Computed values

SnGeSe4 (P2/m), 2D form, 2 monolayers; PBE+D3(BJ); electron affinity (EA): 5.87 eV